Task: estimate the HSE06 result for BaHfS₃ (barium hafnium sulfide) (R3̄).
Answer: heat of formation -1.98 eV/atom